Computed values

r²SCAN+SOC predicts that Mg$_{2}$Au$_{3}$Zn$_{3}$ (Amm2) (at the lattice parameters of Mg$_{2}$Ir$_{3}$Zn$_{3}$) has a density of states within about 0.2 eV of the Fermi level of 0.210 states/eV per atom. DFT-LDA gives TaSe$_{2}$ (tantalum diselenide) (R-3m) (sheared by +3.38% between the [1-100] and [11-20] axes) a density of states within about 0.2 eV of the Fermi level of 0.569 states/eV per atom and a mean Fermi velocity of 4.803 10⁵ m/s. LDA (VWN) gives Mg6Ir2Rh (P-3m1) a density of states within about 0.2 eV of the Fermi level of 0.337 states/eV per atom. r2SCAN meta-GGA gives Ni$_{5}$GaAs (P4/mmm) a density of states within about 0.2 eV of the Fermi level of 0.213 states/eV per atom. PBEsol+SOC predicts that FeIr2Rh (I-4m2) (at 6 GPa) has a density of states within about 0.2 eV of the Fermi level of 1.071 states/eV per atom, a largest spin moment on one atom of 2.541 μB and a largest orbital moment on one atom, in size of 0.102 μB. r²SCAN-L gives SnGe (P3m1) (at 4.5 GPa) a density of states within about 0.2 eV of the Fermi level of 0.126 states/eV per atom. GGA-PBEsol predicts that L21 Ni$_{2}$ZnGe has a density of states within about 0.2 eV of the Fermi level of 0.476 states/eV per atom, a mean Fermi velocity of 6.365 10⁵ m/s, a Drude plasma energy (mean over directions) of 6.780 eV and a resistivity times mean free path, ρλ (mean over directions) of 7.147 10⁻¹⁶ Ω m². HSE06 hybrid DFT predicts that SrMgAg2Zn2 (P-3m1) has a density of states within about 0.2 eV of the Fermi level of 0.350 states/eV per atom. WC predicts that CrNi3 (Pm-3m) (on the lattice of CrIr3) has a density of states within about 0.2 eV of the Fermi level of 1.664 states/eV per atom, a mean Fermi velocity of 1.686 10⁵ m/s, a spin polarisation near the Fermi level of 83.94 % and a largest spin moment on one atom of 2.640 μB. r²SCAN+SOC predicts that Ag$_{2}$Zn$_{3}$ (R-3m) has a density of states within about 0.2 eV of the Fermi level of 0.205 states/eV per atom. HSE06 hybrid DFT predicts that MgCu$_{2}$Zn$_{3}$ (P6/mmm) has a density of states within about 0.2 eV of the Fermi level of 0.227 states/eV per atom. r2SCAN meta-GGA gives LaY$_{2}$TiO (P4/mmm) (at the lattice parameters of LaY$_{2}$ZrO) a density of states within about 0.2 eV of the Fermi level of 0.981 states/eV per atom, a spin polarisation near the Fermi level of -13.46 % and a largest spin moment on one atom of 1.672 μB. OFR2 gives Al4N3P (P3m1) (at 6 GPa) a density of states within about 0.2 eV of the Fermi level of 0.049 states/eV per atom. GGA-PBEsol predicts that VMoSi$_{2}$ (Pmm2) (at the lattice parameters of TiMoSi$_{2}$) has a density of states within about 0.2 eV of the Fermi level of 0.751 states/eV per atom, a mean Fermi velocity of 4.075 10⁵ m/s, a Drude plasma energy (mean over directions) of 5.477 eV and a resistivity times mean free path, ρλ (mean over directions) of 8.361 10⁻¹⁶ Ω m². AM05 gives Sc$_{2}$SbSe (R-3m) a density of states within about 0.2 eV of the Fermi level of 0.484 states/eV per atom and a mean Fermi velocity of 4.829 10⁵ m/s. DFT-LDA gives VH (vanadium monohydride) (Cccm) (at the lattice parameters of TaH) a density of states within about 0.2 eV of the Fermi level of 0.495 states/eV per atom and a mean Fermi velocity of 3.156 10⁵ m/s.